First-principles data

formula & space group & functional & ΔE$_f$ [eV per atom] \\
\hline
AuCu$_2$Li & I$\bar{4}$m2, No. 119 & PET-MAD-S 1.6 (machine-learned potential) & -0.2 \\